| crystal | case | functional | remark | result |
|---|---|---|---|---|
| low-density non-crystalline InGaZnO4 (mass density 5.53 g/cm³) | Zn atom (bonded to 4 O; to 5 O without the defect; 2.25 Å from the defect) at an O vacancy (charge 0; the missing O was bonded to 1 Ga and 3 Zn; nearest metals Zn at 1.7 Å, Ga at 1.8 Å, Zn at 2.2 Å, Zn at 3.3 Å and Zn at 3.5 Å) | LAK on r2SCAN geometries | such values missed their lab check; a learned potential made the glass | electric quadrupole interaction constant C_Q(⁶⁷Zn) -33.4 MHz |
| gas-phase reaction CoCp(CO) + Si(NH2)(OSiH3)3 → CoH(NHSi(OSiH3)3)Cp(CO) | second reactant: a molecular model of an amino group on oxide; surface modeled: silicon oxynitride | r2SCAN-D4//ωB97X-D3(BJ) | not checked against measurements | activation enthalpy at 298 K relative to the separated reactants on the singlet surface 22.5 kJ mol⁻¹ |
| methyl-terminated amorphous SiO2 with residual OH (2.8 Si-CH3 and 1.4 OH per nm²), a model of SiOCH | HCOOH adsorbed, surface cell area 1.45 nm² | transition-state theory on ωB97M-V//r2SCAN+rVV10 | not checked against measurements; one patch of a glass that a learned potential made; the slab may have a lower form | Arrhenius E_des for intact molecular desorption at 250 °C 0.66 eV; lg(k_des/s⁻¹), molecular desorption, T = 150 °C 8.7; lg(k_des/s⁻¹), molecular desorption, T = 250 °C 10.2; lg(k_des/s⁻¹), molecular desorption, T = 350 °C 11.2; lg(k_des/s⁻¹), molecular desorption, T = 450 °C 11.9 |
| Si(111) saturated with one H on every outermost Si atom | reaction Si-H* + HfCl4 → Si-HfCl3* + HCl (ligand exchange on a hydrogen-ended surface), 1.15 nm² supercell | HSE06-D3(BJ)//r2SCAN+rVV10 | not checked against measurements | precursor-state adsorption energy before reaction (negative = bound) -0.57 eV; net reaction energy including product desorption, from separated reactants to separated products 1.13 eV; reaction energy from separated reactants to adsorbed products, before desorption 1.01 eV; desorption energy of the gaseous product 0.12 eV |